First-principles data

Compound & Space group & System & Method & Result \\
\hline
Fe2GeO5 & P-1 & - & r2SCAN+U & magnetization M 0.00 Bohr magnetons per atom \\
TbRh2B2C & I4/mmm & - & r²SCAN & Im ε$_{inter}$ at ħω = 0.5 eV 22; Im ε$_{inter}$ at ħω = 0.75 eV 26; Im ε$_{inter}$ at ħω = 1 eV 25; Im ε$_{inter}$ at ħω = 1.25 eV 22; Im ε$_{inter}$ at ħω = 1.5 eV 19; Im ε$_{inter}$ at ħω = 2 eV 17 \\
barium tritelluride & Pmma & - & HSE & computed band-gap energy (incl. SOC) 0.00 eV \\
Y2RhAl & P21/m & - & r²SCAN & 450 nm reflectance 47 %; 550 nm reflectance 55 %; 633 nm reflectance 61 %; 650 nm reflectance 62 % \\
Am(OH)3 & P63/m & - & r²SCAN & size of the H NMR quadrupolar coupling C$_Q$ 0.314 MHz; highest-frequency H NQR line 0.236 MHz \\
Mg$_2$Ga$_2$Te$_2$S$_3$ & P-3m1 & - & r2SCAN+rVV10 & elastic stiffness C11 96.5 GPa; elastic stiffness C12 32.2 GPa; elastic stiffness C13 12.1 GPa; elastic stiffness C33 50.9 GPa; elastic stiffness C44 14.5 GPa; elastic stiffness C14 2.7 GPa \\
La6P2NTe3 & C2/m & - & r2SCAN+rVV10 & Fermi-level DOS projected onto La 5d orbitals (per eV per La atom) 0.73; Fermi-level DOS projected onto La 4f orbitals (per eV per La atom) 0.096; Fermi-level DOS projected onto P 3p orbitals (per eV per P atom) 0.067; Fermi-level DOS projected onto N 2p orbitals (per eV per N atom) 0.051; Fermi-level DOS projected onto Te 5s orbitals (per eV per Te atom) 0.003; Fermi-level DOS projected onto Te 5p orbitals (per eV per Te atom) 0.088 \\
PdAu2Ga4 & C2/m & - & r²SCAN & width of the hyperbolic frequency range 0.00 eV; avg. Im ε$_{inter}$ for λ from 800 to 2500 nm 47 \\
K$_2$Li$_4$AsP & Pmm2 & - & r²SCAN & number of 3p electrons per potassium atom in filled states 6.0; centre of gravity of the occupied K 3p states with respect to the top of the valence band -14.80 eV; number of 4s electrons per arsenic atom in filled states 1.7; centre of gravity of the occupied As 4s states with respect to the top of the valence band -9.33 eV; number of 4p electrons per arsenic atom in filled states 4.9; centre of gravity of the occupied As 4p states with respect to the top of the valence band -1.19 eV \\
Na$_3$Y$_2$(BO$_3$)$_3$ & Amm2 & - & r2SCAN shifted to the HSE06 gap & real part of the refractive index for E ∥ a at 589 nm 1.72; n$_b$(589 nm) 1.73; c-axis refractive index at 589 nm 1.71 \\
La3Sc2Ag3 & Immm & - & r²SCAN & NN Sc–Ag separation 2.87 Å; NN La–Ag separation 3.26 Å \\
Fe-Ni-Cu compound FeNi$_2$Cu & I4/mmm & - & r²SCAN & Im ε$_{inter}$ at ħω = 0.5 eV 42; Im ε$_{inter}$ at ħω = 0.75 eV 36; Im ε$_{inter}$ at ħω = 1 eV 24; Im ε$_{inter}$ at ħω = 1.25 eV 22; Im ε$_{inter}$ at ħω = 1.5 eV 24; Im ε$_{inter}$ at ħω = 2 eV 32 \\
švenekite (calcium dihydrogen arsenate) & - & - & r2SCAN shifted to the HSE06 gap & static index of refraction (electronic only) 1.65; ε$_∞$ 2.74; RI at 589 nm 1.67; Δn(λ → ∞) 0.052; Δn(589 nm) 0.053; Abbe number V$_d$ 60 \\
C$_{10}$H$_{10}$Cu$_3$N$_4$O$_{12}$ & P2$_1$/c & - & r2SCAN+rVV10 & number of 2p electrons per nitrogen atom in filled states 3.4; centre of gravity of the occupied N 2p states with respect to the top of the valence band -4.82 eV; number of 1s electrons per hydrogen atom in filled states 0.4; centre of gravity of the occupied H 1s states with respect to the top of the valence band -7.16 eV \\
CaRuRhB$_2$ (calcium ruthenium rhodium boride) & I-4m2 & - & r²SCAN & atomic volume 15.2 Å³ per atom \\
Ta-Nb-Co compound TaNbCo$_6$ & Pmm2 & - & r²SCAN & formation enthalpy -0.05 eV/atom \\
Sc4Pt3Cu & R-3m & - & r²SCAN & average Sc Bader charge 1.65 e; average Pt Bader charge -1.90 e; average Cu Bader charge -0.88 e \\
Sr$_2$Ca$_5$Sn$_3$N$_2$ (strontium calcium tin nitride) & Cmmm & 119Sn Mössbauer spectrum & r²SCAN & mean isomer shift δ with respect to CaSnO$_3$ or SnO$_2$ 1.96 mm/s \\
potassium indium diphosphate & P2$_1$/c & - & r²SCAN & energy spacing of the two uppermost valence bands 0.00 eV \\
SiSb$_2$ & Pbam & - & r2SCAN+rVV10 & energy above the ground-state hull 102 meV per atom; cohesive energy (E$_{coh}$) 3.37 eV/atom; D$_{calc}$ 5.10 g cm⁻³; formation enthalpy with spin-orbit coupling 0.104 eV/atom \\
La-Rh-Pt-Al compound LaRhPtAl$_5$ & Imm2 & - & r²SCAN & density of electronic states at ε$_F$ 0.32 per eV per atom \\
Na$_2$Sm$_2$Ti$_3$O$_{10}$ (sodium samarium titanium oxide) & I4/mmm & - & r²SCAN & ratio of bulk modulus to shear modulus 2.07; compressional wave velocity 6.55 km/s; shear wave velocity 3.55 km/s; mean sound speed 3.96 km/s; Debye temp. 514 K; minimum lattice thermal conductivity κ$_{min}$ 1.4 W m-1 K-1 \\
CrU2N3 & Immm & - & r²SCAN & ⟨V$_{Bader}$⟩(Cr) 10.9 Å^3; ⟨V$_{Bader}$⟩(U) 16.9 Å^3; ⟨V$_{Bader}$⟩(N) 11.1 Å^3 \\
Pu-Rh-In compound Pu$_2$Rh$_2$In & P4/mbm & - & r²SCAN & formation enthalpy -0.66 eV/atom \\